Calculated properties

CaF2-type CoSi2, (1 1 1)-oriented surface, 9.2 Å thick film
functional: AM05
E_vac − EF: 5.16 eV
experiment: CoSi2 (Fm-3m): work function = 4.62 eV (polycrystal)

monoclinic ReW2MoTe8 [Pm, no. 6]
functional: PBE+D3(BJ)
density of states within about 0.4 eV of the Fermi energy: 0.393 states/eV per atom

PtSe2, Sb_Pt in a sheet, 1 out of 12
functional: PBEsol
remark: doubtful: a missing or small moment may come from starting with too little spin, or none
calculated largest eigenvalue gap in the neighborhood of the Fermi level: 1.179 eV
calculated highest occupied to lowest unoccupied eigenvalue gap: 0.000 eV

monoclinic NbMoS4 [Cm, no. 8], sheet, 3-layer slab
functional: PBE+D3(BJ)
density of states within about 0.2 eV of the Fermi energy: 0.496 states/eV per atom

HfZrN2Cl2, neutral Hf vacancy in a sheet, 24-atom cell
functional: LDA
remark: doubtful
electron affinity: 6.67 eV

beta-AgMgSb [P4/nmm], Se substituting for Sb, 1 in 8
functional: revPBE
density of states within about 0.4 eV of the Fermi energy: 0.258 states/eV per atom

tetragonal Na6AsPS8 [P-4, no. 81], V_Na^0 (site 3 of 4), 32 atoms per supercell
functional: PBEsol+D3(BJ)
calculated largest eigenvalue gap in the neighborhood of the Fermi level: 1.788 eV
calculated highest occupied to lowest unoccupied eigenvalue gap: 0.000 eV

orthorhombic WTiSi2 [Imm2, no. 44], V_W^0, 32-atom supercell, referenced to the pure elements
functional: PBE
defect formation enthalpy ΔHf: 1.73 eV